Relaxed structures from a DFT study of these cases:
- Al on Si's site with added H near the interface of nitrided SiO2 on the polar faces of 4H-SiC
- Al on Si's site near the interface of nitrided SiO2 on the polar faces of 4H-SiC

They can include metastable forms and reference structures, such as a clean host or a free molecule. Learned potentials proposed many of the starting structures, and made any amorphous part.

A periodic cell (AlC83H4N13O62Si121, charge -2), relaxed in r2SCAN:
284
Lattice="11.0972 0 0 -0.4268 11.089 0 -0.4669 -0.38 26.8402" pbc="T T T"
C 7.984 0.707 0.542
C 2.023 2.063 0.72
C 3.282 7.292 0.697
C 0.204 7.953 0.69
C 10.127 2.944 0.8
C 6.335 6.522 0.76
N 5.002 1.382 0.922
C 1.212 5.063 0.865
N 8.372 8.791 0.887
N 5.402 9.57 0.866
N 2.446 10.254 0.942
N 10.541 10.975 0.898
N 7.091 3.614 0.969
N 4.189 4.289 0.973
N 9.247 5.829 1.004
Si 9.726 1.139 1.316
Si 5.022 7.858 1.29
Si 1.991 8.556 1.339
Si 10.043 9.293 1.305
Si 7.101 10.012 1.262
Si 1.574 0.328 1.371
Si 6.678 1.908 1.355
Si 3.755 2.593 1.371
Si 0.76 3.337 1.434
Si 8.773 4.141 1.437
Si 5.838 4.782 1.443
Si 2.94 5.519 1.434
Si 8.045 7.081 1.41
Si 4.136 10.763 1.37
Si -0.162 6.255 1.472
C 9.68 1.139 3.213
C 6.707 1.861 3.24
C 4.989 7.779 3.2
C 1.989 8.502 3.23
C 10.123 9.244 3.211
C 7.125 10.035 3.185
C 1.575 0.383 3.252
C 3.71 2.596 3.259
C 0.742 3.339 3.293
C 8.827 4.094 3.298
C 5.852 4.833 3.301
C 2.879 5.569 3.295
C -0.122 6.293 3.317
C 7.976 7.062 3.278
C 4.139 10.738 3.25
Si 6.273 0.146 3.887
Si 3.284 0.874 3.902
Si 0.297 1.609 3.894
Si 8.403 2.358 3.897
Si 5.424 3.095 3.906
Si 2.451 3.834 3.921
Si 10.543 4.567 3.93
Si 7.553 5.334 3.93
Si 4.58 6.068 3.914
Si 1.588 6.792 3.918
Si 9.686 7.544 3.914
Si 6.696 8.303 3.868
Si 3.706 9.012 3.875
Si 0.719 9.743 3.884
Si 8.834 10.492 3.855
C 6.272 0.143 5.78
C 3.287 0.878 5.787
C 0.297 1.612 5.776
C 8.408 2.357 5.781
C 5.43 3.099 5.786
C 2.445 3.839 5.794
C 10.544 4.577 5.799
C 7.553 5.331 5.802
C 4.578 6.069 5.792
C 1.585 6.797 5.799
C 9.685 7.543 5.79
C 6.692 8.288 5.768
C 3.708 9.009 5.774
C 0.724 9.741 5.773
C 8.833 10.485 5.752
Si 1.578 0.375 6.413
Si 9.686 1.116 6.403
Si 6.703 1.865 6.427
Si 3.726 2.606 6.42
Si 0.732 3.342 6.415
Si 8.83 4.091 6.416
Si 5.848 4.829 6.433
Si 2.874 5.568 6.426
Si -0.131 6.312 6.422
Si 7.976 7.056 6.429
Si 4.992 7.79 6.428
Si 2.005 8.519 6.438
Si 10.114 9.263 6.423
Si 7.125 10.004 6.416
Si 4.137 10.735 6.427
C 1.581 0.373 8.28
C 9.684 1.112 8.268
C 6.701 1.869 8.305
C 3.733 2.61 8.284
C 0.732 3.349 8.28
C 8.823 4.098 8.277
C 5.844 4.828 8.311
C 2.878 5.568 8.291
C -0.137 6.32 8.287
C 7.979 7.052 8.309
C 4.992 7.784 8.306
C 2.004 8.518 8.323
C 10.116 9.265 8.302
C 7.124 10 8.298
C 4.136 10.733 8.312
Si -0.123 -0.101 8.948
Si 7.981 0.635 8.944
Si 2.033 2.093 8.894
Si 10.091 2.846 8.873
Si 7.128 3.599 8.948
Si 1.163 5.109 8.897
Si 9.266 5.814 8.946
Si 4.99 1.372 8.958
Si 4.14 4.329 8.966
Si 6.271 6.554 8.958
Si 3.288 7.285 8.972
Si 0.291 8.034 8.976
Si 8.411 8.78 8.957
Si 5.417 9.501 8.961
Si 2.426 10.242 8.984
C 2.042 2.095 10.73
C 10.082 2.847 10.712
C 1.166 5.13 10.743
C -0.123 -0.09 10.827
C 7.979 0.641 10.827
C 4.986 1.371 10.841
C 7.136 3.603 10.831
C 9.271 5.811 10.837
C 6.278 6.55 10.842
C 8.413 8.786 10.835
C 5.412 9.489 10.847
C 4.144 4.326 10.864
C 3.285 7.275 10.857
C 0.279 8.032 10.87
C 2.415 10.242 10.881
Si 0.734 3.357 11.15
Si 9.703 1.149 11.441
Si 1.568 0.432 11.52
Si 6.691 1.877 11.455
Si 3.693 2.592 11.514
Si 8.865 4.074 11.45
Si 5.859 4.828 11.49
Si 2.847 5.548 11.508
Si -0.119 6.295 11.508
Si 7.992 7.059 11.459
Si 4.985 7.759 11.513
Si 1.988 8.498 11.539
Si 10.121 9.295 11.53
Si 7.117 10.004 11.472
Si 4.134 10.729 11.498
C 0.721 3.396 12.865
C 9.705 1.189 13.324
C 6.679 1.895 13.317
C 8.004 7.059 13.321
C 1.534 0.563 13.367
C 3.686 2.572 13.413
C 8.896 4.064 13.362
C 5.901 4.833 13.391
C 2.83 5.488 13.439
C 4.986 7.723 13.419
C 2.019 8.416 13.377
C 10.084 9.315 13.4
C 7.109 10.023 13.352
C 4.164 10.697 13.364
C -0.132 6.273 13.45
Si 0.347 1.877 13.837
Si 6.248 0.166 13.947
Si 8.401 2.369 13.924
Si 2.225 3.714 13.89
Si -0.373 4.414 13.906
Si 7.65 5.337 13.928
Si 8.826 10.547 13.941
Si 5.399 3.128 13.987
Si 9.689 7.619 13.978
Si 6.702 8.271 13.974
Si 3.665 8.972 13.983
Si 3.244 0.72 14.132
Si 4.554 5.975 14.051
Si 1.575 6.732 14.086
Al 0.83 9.85 14.195
H 2.395 10.463 14.867
C 0.725 3.305 15.177
H 6.721 8.271 15.457
O 8.407 2.2 15.57
O 7.917 5.442 15.554
O 3.56 8.713 15.613
O 8.577 10.742 15.588
N 6.323 0.426 15.701
O 3.672 1.139 15.722
O 4.566 5.699 15.702
N 9.527 7.736 15.71
N 5.461 3.15 15.759
N 1.599 6.718 15.891
N 0.77 9.363 16.047
Si 7.949 0.756 16.181
Si 5.121 1.524 16.306
H 0.709 3.258 16.266
Si 2.149 8.349 16.348
Si 8.983 6.283 16.436
Si 5.02 4.51 16.721
O 10.323 5.362 16.726
Si -0.591 8.688 16.791
Si 0.59 6.167 17.19
O 7.956 0.863 17.773
O 3.904 3.923 17.81
O 6.093 5.171 17.763
O 8.231 6.723 17.779
O -0.023 7.547 17.833
O 5.028 1.571 17.945
O 2.655 8.227 17.88
O 9.706 9.575 17.914
Si 6.872 6.344 18.534
O 1.146 5.556 18.634
Si 4.016 2.585 18.725
O 5.971 7.685 18.7
O 0.291 0.585 18.811
O 2.56 1.903 18.909
Si 9.996 10.431 19.233
Si 7.631 0.393 19.265
O 2.069 10.33 19.329
O 6.045 10.341 19.342
Si 2.491 8.768 19.364
Si 1.752 0.665 19.509
Si 5.546 8.837 19.749
O 9.016 -0.194 19.828
O 7.41 5.822 19.969
Si 0.673 6.333 20.011
O 3.963 8.77 20.045
O 7.38 1.735 20.138
O 10.13 6.197 20.149
O 1.449 7.778 20.14
O 4.57 2.832 20.228
O -0.396 9.783 20.592
Si 8.786 5.517 20.759
O 8.901 3.886 20.875
O 1.468 0.819 21.123
O 6.254 8.443 21.149
Si 7.887 2.705 21.337
O 1.168 5.603 21.396
Si 5.094 2.62 21.729
Si 0.22 10.676 21.814
O 6.517 3.382 21.907
O 5.406 1.075 22.146
O 8.564 6.121 22.239
O 7.632 10.402 22.183
O 8.614 1.836 22.504
Si 6.619 9.199 22.507
O 10.551 0.108 22.759
O 3.965 3.12 22.763
O 1.252 9.909 22.81
Si 8.987 0.34 22.999
Si 1.273 5.77 22.988
O 5.319 9.815 23.241
O 2.33 6.911 23.438
Si 5.279 0.239 23.524
Si 7.718 6.598 23.503
O 7.32 8.15 23.477
O 1.81 4.372 23.579
O 6.385 5.692 23.674
O -0.112 6.132 23.734
O 3.724 0.214 23.889
Si 3.17 3.661 24.047
Si 2.03 10.355 24.163
O 8.647 0.026 24.574
O 4.573 7.314 24.677
O 6.152 0.869 24.76
O 4.187 4.678 24.79
Si 5.283 5.861 24.831
O 8.622 6.523 24.823
Si 2.975 7.514 24.783
O 2.556 9.049 24.931
O 1.503 0.13 25.133
O 2.645 2.527 25.075
Si 10.119 6.052 25.098
O -0.057 2.158 25.212
O 8.267 2.376 25.349
Si 7.608 0.868 25.509
O 9.985 4.468 25.46
Si 1.419 1.65 25.69
Si 9.732 2.913 25.826
O 2.523 6.696 26.118
O -0.294 7.151 26.116
O 6.118 5.876 26.207
H 0.791 4.689 26.616

A periodic cell (AlC83H4N13O62Si121), relaxed in r2SCAN:
284
Lattice="11.0972 0 0 -0.4268 11.089 0 -0.4669 -0.38 26.8402" pbc="T T T"
C 7.988 0.699 0.545
C 2.028 2.055 0.718
C 3.288 7.284 0.696
C 0.211 7.945 0.687
C 10.131 2.936 0.798
C 6.342 6.513 0.757
N 5.006 1.375 0.923
C 1.217 5.055 0.865
N 8.376 8.784 0.886
N 5.407 9.563 0.866
N 2.451 10.247 0.941
N 10.545 10.968 0.898
N 7.096 3.606 0.969
N 4.194 4.282 0.972
N 9.252 5.822 1.004
Si 9.731 1.132 1.311
Si 5.029 7.851 1.283
Si 1.996 8.548 1.333
Si 10.047 9.286 1.297
Si 7.105 10.004 1.256
Si 1.578 0.321 1.365
Si 6.682 1.901 1.352
Si 3.759 2.586 1.365
Si 0.765 3.33 1.429
Si 8.778 4.134 1.432
Si 5.843 4.774 1.437
Si 2.946 5.512 1.429
Si 8.051 7.074 1.405
Si 4.14 10.755 1.364
Si -0.156 6.247 1.468
C 9.685 1.132 3.214
C 6.711 1.855 3.242
C 4.995 7.771 3.198
C 1.994 8.495 3.229
C 10.127 9.237 3.21
C 7.13 10.027 3.185
C 4.143 10.731 3.249
C 1.579 0.376 3.252
C 3.714 2.589 3.259
C 0.746 3.332 3.293
C 8.832 4.086 3.298
C 5.857 4.826 3.301
C 2.883 5.562 3.295
C -0.118 6.286 3.317
C 7.981 7.055 3.278
Si 8.838 10.485 3.847
Si 6.277 0.139 3.879
Si 3.288 0.867 3.894
Si 0.301 1.603 3.887
Si 8.408 2.351 3.89
Si 5.428 3.088 3.9
Si 2.455 3.827 3.914
Si 10.548 4.56 3.923
Si 7.558 5.327 3.921
Si 4.585 6.061 3.906
Si 1.592 6.785 3.909
Si 9.691 7.537 3.906
Si 6.701 8.296 3.86
Si 3.711 9.004 3.865
Si 0.723 9.736 3.876
C 6.276 0.137 5.78
C 3.291 0.872 5.787
C 0.301 1.606 5.778
C 8.413 2.35 5.783
C 5.433 3.093 5.787
C 2.449 3.833 5.796
C 10.549 4.569 5.801
C 7.558 5.323 5.801
C 4.582 6.063 5.792
C 1.589 6.79 5.798
C 9.689 7.537 5.792
C 6.696 8.282 5.768
C 3.712 9.003 5.772
C 0.728 9.735 5.773
C 8.837 10.479 5.753
Si 1.582 0.369 6.401
Si 9.691 1.109 6.394
Si 6.707 1.859 6.415
Si 3.729 2.599 6.41
Si 0.736 3.335 6.407
Si 8.834 4.084 6.406
Si 5.853 4.824 6.42
Si 2.877 5.563 6.413
Si -0.127 6.305 6.411
Si 7.979 7.049 6.416
Si 4.996 7.784 6.416
Si 2.008 8.513 6.423
Si 10.118 9.258 6.412
Si 7.128 9.998 6.404
Si 4.141 10.728 6.413
C 1.585 0.367 8.281
C 9.69 1.105 8.273
C 6.706 1.863 8.305
C 3.735 2.605 8.288
C 0.736 3.34 8.286
C 8.828 4.09 8.278
C 5.849 4.823 8.309
C 2.88 5.564 8.29
C -0.133 6.312 8.287
C 7.981 7.045 8.308
C 4.994 7.779 8.307
C 2.007 8.513 8.322
C 10.119 9.262 8.306
C 7.126 9.996 8.298
C 4.138 10.728 8.311
Si -0.116 -0.104 8.94
Si 7.987 0.63 8.933
Si 4.997 1.367 8.939
Si 2.035 2.083 8.886
Si 10.094 2.839 8.866
Si 7.131 3.594 8.935
Si 4.145 4.329 8.946
Si 1.165 5.1 8.888
Si 9.268 5.807 8.932
Si 6.274 6.549 8.944
Si 8.41 8.773 8.938
Si 5.419 9.497 8.946
Si 3.29 7.28 8.956
Si 0.293 8.026 8.957
Si 2.428 10.236 8.961
C 2.045 2.08 10.743
C 10.087 2.84 10.715
C 1.167 5.116 10.747
C -0.109 -0.093 10.845
C 7.987 0.636 10.831
C 4.992 1.367 10.836
C 7.138 3.599 10.831
C 9.271 5.804 10.835
C 6.277 6.547 10.842
C 8.407 8.78 10.826
C 5.411 9.487 10.848
C 4.149 4.333 10.855
C 3.285 7.271 10.858
C 0.279 8.024 10.867
C 2.419 10.232 10.875
Si 0.734 3.345 11.148
Si 9.709 1.146 11.438
Si 6.699 1.874 11.443
Si 8.867 4.066 11.438
Si 7.991 7.052 11.442
Si 1.59 0.413 11.515
Si 3.706 2.606 11.462
Si 5.866 4.825 11.479
Si 2.847 5.545 11.49
Si -0.12 6.284 11.487
Si 4.987 7.754 11.497
Si 1.989 8.491 11.507
Si 10.106 9.283 11.49
Si 7.116 10.001 11.456
Si 4.135 10.727 11.468
C 0.731 3.362 12.872
C 9.725 1.177 13.338
C 6.684 1.887 13.314
C 7.997 7.053 13.314
C 7.094 10.018 13.345
C 3.706 2.629 13.373
C 8.901 4.053 13.36
C 5.907 4.835 13.398
C 2.829 5.498 13.438
C -0.13 6.264 13.445
C 4.983 7.724 13.428
C 2.017 8.433 13.378
C 10.039 9.299 13.373
C 4.127 10.714 13.363
C 1.609 0.512 13.468
Si 6.246 0.162 13.945
Si 0.363 1.865 13.879
Si 8.408 2.359 13.928
Si 2.217 3.741 13.888
Si -0.374 4.4 13.898
Si 7.661 5.33 13.922
Si 3.686 8.974 13.934
Si 8.796 10.55 13.938
Si 3.33 0.912 13.994
Si 5.428 3.134 13.987
Si 9.674 7.595 13.95
Si 6.705 8.268 13.975
Al 0.72 9.776 14.035
Si 4.555 5.965 14.057
Si 1.573 6.74 14.062
C 0.738 3.315 15.193
O 7.95 5.443 15.544
H 6.732 8.264 15.459
O 3.625 0.971 15.639
O 8.386 2.189 15.573
O 3.502 8.942 15.582
O 8.559 10.733 15.588
N 6.297 0.408 15.694
O 4.543 5.685 15.707
N 9.557 7.752 15.692
N 5.375 3.105 15.754
N 1.583 6.824 15.877
N 0.775 9.487 16.053
Si 7.921 0.748 16.193
Si 5.056 1.465 16.29
H 0.724 3.284 16.282
Si 8.991 6.292 16.434
Si 2.215 8.366 16.356
H 0.942 10.407 16.47
Si 5.008 4.493 16.733
O 10.354 5.411 16.731
Si 10.425 8.707 16.812
Si 0.599 6.223 17.212
O 6.119 5.169 17.72
O 8.225 6.77 17.749
O 7.923 0.851 17.777
O 3.913 3.924 17.835
O 0.001 7.627 17.817
O 4.92 1.512 17.912
O 2.664 8.31 17.88
O 9.698 9.644 17.899
Si 6.878 6.342 18.525
O 1.177 5.619 18.626
Si 4.002 2.579 18.75
O 5.963 7.672 18.703
O 0.321 0.579 18.789
O 2.527 1.944 18.943
Si 7.623 0.403 19.288
O 2.088 10.365 19.337
Si 10 10.462 19.261
Si 2.506 8.802 19.403
O 6.058 10.329 19.353
Si 1.751 0.692 19.557
O 9.025 -0.16 19.834
Si 5.566 8.826 19.77
O 7.446 5.803 19.932
Si 0.694 6.341 20.046
O 7.38 1.755 20.133
O 10.153 6.194 20.132
O 1.454 7.801 20.13
O 3.977 8.772 20.054
O 4.605 2.8 20.223
O -0.385 9.789 20.586
Si 8.805 5.515 20.764
O 8.919 3.888 20.885
O 1.439 0.827 21.151
O 6.271 8.421 21.158
Si 7.897 2.711 21.35
O 1.2 5.61 21.404
Si 5.111 2.613 21.744
Si 0.214 10.664 21.844
O 6.527 3.39 21.91
O 5.431 1.071 22.152
O 8.567 6.15 22.22
O 7.623 10.4 22.168
O 8.623 1.826 22.498
Si 6.623 9.192 22.52
O 10.536 0.077 22.773
O 3.962 3.111 22.75
O 1.261 9.893 22.808
Si 8.973 0.327 23.007
Si 1.291 5.765 23.009
O 5.315 9.805 23.236
O 2.343 6.911 23.441
Si 5.282 0.231 23.53
Si 7.728 6.601 23.505
O 7.333 8.155 23.49
O 1.823 4.363 23.581
O 6.399 5.69 23.665
O -0.105 6.123 23.729
O 3.721 0.213 23.866
Si 3.182 3.649 24.05
Si 2.04 10.347 24.167
O 8.628 0.006 24.573
O 4.59 7.304 24.678
O 6.145 0.86 24.77
O 4.206 4.664 24.782
Si 5.298 5.851 24.828
O 8.635 6.513 24.818
Si 2.994 7.51 24.788
O 2.578 9.046 24.933
O 1.507 0.12 25.129
O 2.655 2.514 25.073
Si 10.129 6.041 25.099
O -0.052 2.146 25.207
O 8.273 2.362 25.344
Si 7.603 0.86 25.515
O 9.994 4.457 25.458
Si 1.424 1.642 25.687
Si 9.738 2.902 25.822
O 2.534 6.689 26.117
O -0.284 7.141 26.115
O 6.131 5.863 26.205
H 0.796 4.681 26.615

A periodic cell (AlC83H4N13O62Si121, charge +2), relaxed in r2SCAN:
284
Lattice="11.0972 0 0 -0.4268 11.089 0 -0.4669 -0.38 26.8402" pbc="T T T"
C 7.985 0.696 0.538
C 2.024 2.051 0.713
C 6.337 6.507 0.745
C 3.281 7.274 0.678
C 0.211 7.937 0.673
C 10.128 2.933 0.791
N 5.004 1.371 0.921
C 1.214 5.048 0.861
N 8.376 8.78 0.885
N 5.405 9.562 0.863
N 2.45 10.246 0.941
N 10.543 10.965 0.895
N 7.093 3.601 0.968
N 4.19 4.276 0.972
N 9.248 5.818 1.005
Si 7.104 10.006 1.239
Si 9.726 1.131 1.295
Si 6.681 1.895 1.338
Si 5.027 7.853 1.268
Si 1.994 8.554 1.323
Si 10.046 9.287 1.283
Si 1.575 0.321 1.351
Si 3.754 2.579 1.351
Si 0.761 3.322 1.416
Si 8.775 4.127 1.418
Si 5.839 4.767 1.425
Si 2.942 5.502 1.419
Si 8.05 7.072 1.394
Si 4.139 10.755 1.351
Si -0.159 6.239 1.456
C 1.578 0.371 3.247
C 9.684 1.127 3.207
C 6.709 1.85 3.237
C 4.991 7.766 3.188
C 1.993 8.489 3.221
C 10.127 9.231 3.204
C 7.128 10.023 3.178
C 4.142 10.728 3.245
C 3.712 2.584 3.255
C 0.744 3.327 3.289
C 8.83 4.081 3.292
C 5.854 4.822 3.296
C 2.88 5.556 3.291
C -0.121 6.281 3.312
C 7.977 7.05 3.274
Si 8.834 10.484 3.836
Si 6.275 0.137 3.87
Si 3.285 0.865 3.885
Si 0.297 1.6 3.877
Si 8.404 2.348 3.88
Si 5.424 3.084 3.89
Si 2.451 3.822 3.905
Si 10.544 4.554 3.913
Si 7.554 5.322 3.911
Si 4.58 6.057 3.896
Si 1.588 6.78 3.9
Si 9.688 7.533 3.897
Si 6.698 8.295 3.851
Si 3.709 9.005 3.857
Si 0.718 9.737 3.867
C 8.836 10.472 5.747
C 6.275 0.132 5.776
C 3.29 0.867 5.784
C 0.3 1.6 5.773
C 8.412 2.344 5.777
C 5.433 3.087 5.783
C 2.447 3.827 5.792
C 10.548 4.563 5.796
C 7.557 5.317 5.796
C 4.58 6.057 5.787
C 1.587 6.785 5.794
C 9.687 7.531 5.788
C 6.693 8.276 5.763
C 3.71 8.998 5.768
C 0.727 9.729 5.769
Si 1.583 0.363 6.395
Si 9.691 1.101 6.387
Si 6.708 1.852 6.409
Si 3.731 2.593 6.404
Si 0.738 3.327 6.399
Si 8.835 4.075 6.399
Si 5.854 4.816 6.413
Si 2.878 5.555 6.407
Si -0.126 6.295 6.405
Si 7.979 7.04 6.41
Si 4.996 7.775 6.411
Si 2.009 8.504 6.419
Si 10.118 9.249 6.407
Si 7.129 9.99 6.399
Si 4.143 10.721 6.408
C 1.581 0.362 8.279
C 9.687 1.1 8.269
C 6.703 1.86 8.303
C 3.732 2.602 8.285
C 0.733 3.336 8.283
C 8.824 4.086 8.275
C 5.847 4.819 8.305
C 2.876 5.56 8.287
C -0.137 6.308 8.285
C 7.978 7.041 8.304
C 4.991 7.775 8.305
C 2.003 8.509 8.321
C 10.116 9.258 8.303
C 7.123 9.992 8.296
C 4.135 10.724 8.309
Si -0.117 -0.111 8.941
Si 7.986 0.623 8.934
Si 4.998 1.36 8.941
Si 2.037 2.077 8.886
Si 10.093 2.832 8.864
Si 7.132 3.588 8.935
Si 4.148 4.324 8.946
Si 1.168 5.093 8.887
Si 9.268 5.8 8.933
Si 6.273 6.541 8.944
Si 8.41 8.764 8.939
Si 5.42 9.489 8.948
Si 3.291 7.273 8.957
Si 0.292 8.017 8.959
Si 2.43 10.229 8.963
C 2.044 2.076 10.743
C 10.08 2.837 10.714
C 1.161 5.116 10.748
C -0.113 -0.096 10.845
C 7.982 0.634 10.83
C 4.987 1.367 10.835
C 7.133 3.599 10.83
C 9.265 5.802 10.835
C 6.271 6.547 10.841
C 8.403 8.779 10.826
C 5.407 9.485 10.848
C 4.144 4.333 10.854
C 3.281 7.269 10.859
C 0.273 8.019 10.866
C 2.415 10.23 10.875
Si 0.721 3.345 11.151
Si 9.701 1.148 11.446
Si 8.857 4.068 11.447
Si 1.581 0.413 11.526
Si 6.692 1.878 11.452
Si 3.698 2.61 11.472
Si 5.858 4.828 11.489
Si 2.837 5.546 11.501
Si -0.132 6.283 11.5
Si 7.982 7.054 11.451
Si 4.979 7.756 11.509
Si 1.978 8.493 11.515
Si 10.099 9.285 11.499
Si 7.11 10.004 11.466
Si 4.128 10.73 11.479
C 0.731 3.355 12.873
C 9.723 1.174 13.339
C 6.682 1.886 13.316
C 7.992 7.051 13.316
C 7.093 10.014 13.348
C 3.705 2.633 13.374
C 8.899 4.048 13.362
C 5.905 4.835 13.399
C 2.826 5.497 13.439
C -0.133 6.255 13.448
C 4.978 7.721 13.432
C 2.014 8.427 13.377
C 10.04 9.294 13.376
C 4.127 10.714 13.366
C 1.609 0.509 13.468
Si 0.353 1.863 13.893
Si 8.402 2.359 13.943
Si 2.208 3.742 13.903
Si -0.381 4.394 13.916
Si 7.657 5.33 13.934
Si 6.244 0.166 13.963
Si 3.327 0.916 14.01
Si 5.424 3.137 14.006
Si 9.666 7.594 13.968
Si 6.7 8.268 13.991
Si 3.679 8.978 13.95
Si 8.792 10.551 13.955
Si 4.55 5.964 14.074
Si 1.562 6.738 14.087
Al 0.715 9.777 14.07
C 0.731 3.309 15.2
O 7.952 5.44 15.546
H 6.724 8.265 15.471
O 3.625 0.976 15.642
O 8.386 2.186 15.579
O 3.49 8.945 15.587
O 8.555 10.735 15.593
N 6.295 0.411 15.701
O 4.535 5.68 15.711
N 9.549 7.751 15.697
N 5.374 3.108 15.761
N 1.582 6.822 15.88
N 0.771 9.486 16.063
Si 7.92 0.749 16.215
Si 5.056 1.469 16.309
H 0.715 3.278 16.288
Si 8.99 6.286 16.449
Si 2.212 8.361 16.381
H 0.935 10.399 16.501
O 10.359 5.407 16.715
Si 5.007 4.495 16.754
Si 10.416 8.704 16.828
Si 0.598 6.215 17.226
O 6.122 5.176 17.721
O 7.916 0.853 17.791
O 3.907 3.921 17.839
O 8.226 6.767 17.755
O 0.001 7.621 17.817
O 4.921 1.516 17.922
O 2.671 8.29 17.893
O 9.682 9.64 17.903
Si 6.878 6.345 18.543
O 1.178 5.609 18.629
O 5.965 7.675 18.705
O 0.327 0.563 18.778
Si 3.997 2.58 18.767
O 2.527 1.935 18.942
Si 7.622 0.404 19.31
O 2.091 10.354 19.327
Si 10 10.459 19.268
Si 2.511 8.793 19.419
O 6.06 10.329 19.362
Si 1.753 0.68 19.556
O 9.031 -0.151 19.842
Si 5.57 8.825 19.781
O 7.449 5.801 19.941
O 7.378 1.759 20.146
O 10.159 6.187 20.134
Si 0.699 6.328 20.057
O 1.456 7.788 20.135
O 3.981 8.768 20.065
O 4.605 2.81 20.231
O -0.383 9.777 20.583
Si 8.81 5.515 20.774
O 8.921 3.89 20.899
O 1.441 0.813 21.148
O 6.28 8.415 21.165
Si 7.9 2.714 21.364
O 1.21 5.591 21.408
Si 5.112 2.615 21.753
Si 0.214 10.652 21.844
O 6.528 3.389 21.926
O 5.421 1.069 22.152
O 8.576 6.164 22.226
O 7.611 10.411 22.17
O 8.632 1.829 22.509
Si 6.622 9.194 22.525
O 10.537 0.063 22.773
O 3.963 3.114 22.758
O 1.26 9.881 22.81
Si 8.977 0.326 23.004
Si 1.3 5.756 23.009
O 5.307 9.799 23.237
O 2.358 6.902 23.438
Si 5.274 0.225 23.526
Si 7.732 6.614 23.506
O 7.338 8.167 23.502
O 1.822 4.361 23.605
O 6.402 5.702 23.665
O -0.095 6.128 23.727
O 3.716 0.205 23.877
Si 3.186 3.647 24.057
Si 2.035 10.339 24.167
O 8.635 0.008 24.575
O 4.59 7.304 24.716
O 6.139 0.855 24.769
O 4.21 4.663 24.795
Si 5.302 5.848 24.826
O 8.637 6.518 24.824
Si 2.994 7.51 24.782
O 2.564 9.038 24.946
O 1.502 0.112 25.134
O 2.663 2.511 25.086
Si 10.131 6.04 25.084
O -0.052 2.146 25.203
O 8.265 2.367 25.346
Si 7.6 0.861 25.497
O 9.996 4.461 25.463
Si 1.423 1.638 25.673
Si 9.736 2.902 25.807
O 2.522 6.681 26.118
O -0.278 7.142 26.113
O 6.142 5.854 26.207
H 0.793 4.671 26.61
